CsKPtS2 (Imm2) was studied in r2SCAN+rVV10 shifted to the HSE06 gap, where its refractive index n_a at 589 nm equals 2.78, its index of refraction for b-polarized light (589 nm) equals 2.37 and its refractive index n_c at 589 nm equals 2.09. Within r2SCAN shifted to the HSE06 gap, Ba6Sc2W3O18 (R-3m) is found to have a n_⊥c (λ = 589 nm) of 2.20 and a refractive index n_c at 589 nm of 2.14. Within r2SCAN+U shifted to the HSE06 gap, BaCo2Sn4O11 (C2/c) is found to have a RI at 589 nm (close to the ab-plane normal) of 1.98, a n (λ = 589 nm, E at 5° to a) of 2.03 and a n(589 nm, E nearly ⊥ ac) of 2.04. Within r2SCAN+rVV10 shifted to the HSE06 gap, Pr4N2Te3 (Pnma) is found to have a refractive index n_a at 589 nm of 3.14, an index of refraction for b-polarized light (589 nm) of 3.63 and a refractive index n_c at 589 nm of 3.26. Within r2SCAN+rVV10 shifted to the HSE06 gap, CsHg5Cl11 (C2/m) is found to have a n (λ = 589 nm, E at 5° to a) of 1.85, an index of refraction for b-polarized light (589 nm) of 1.86 and a RI at 589 nm (close to the ab-plane normal) of 2.11. SrPdVO5 (P-1) was studied in r2SCAN shifted to the HSE06 gap, where its refractive index (589 nm, 12° from c) equals 3.10, its n (λ = 589 nm, E at 42° to a) equals 2.30 and its refractive index at 589 nm in a direction 15° from the b axis equals 2.61. Mn5TiO12 (C2/m) was studied in r2SCAN+U+rVV10 shifted to the HSE06 gap, where its n(589 nm, E ⊥ ab) equals 2.18, its index of refraction for b-polarized light (589 nm) equals 2.77 and its refractive index n_a at 589 nm equals 2.77. I2BrCl (Cmc21) was studied in r2SCAN+rVV10 shifted to the HSE06 gap, where its refractive index n_a at 589 nm equals 1.71, its index of refraction for b-polarized light (589 nm) equals 2.70 and its refractive index n_c at 589 nm equals 3.28. La4Si2O7Se3 (I41/amd) was studied in r2SCAN shifted to the HSE06 gap, where its n_⊥c (λ = 589 nm) equals 2.33 and its refractive index n_c at 589 nm equals 2.31. Within r2SCAN+rVV10 shifted to the HSE06 gap, RbFeSe2 (C2/c) is found to have an index of refraction for b-polarized light (589 nm) of 2.55, a n (λ = 589 nm, E at 35° to a) of 2.65 and a refractive index (589 nm, 12° from c) of 2.97. K2Be2Si3O9 (P21/c) was studied in r2SCAN shifted to the HSE06 gap, where its index of refraction for b-polarized light (589 nm) equals 1.55, its refractive index (589 nm, 6° from c) equals 1.55 and its refractive index (589 nm, nearly ⊥ bc plane) equals 1.56. Within r2SCAN+rVV10 shifted to the HSE06 gap, LiPuI3 (P21/m) is found to have a refractive index (589 nm, 20° from c) of 1.86, an index of refraction for b-polarized light (589 nm) of 1.94 and a n (λ = 589 nm, E at 17° to a) of 2.17.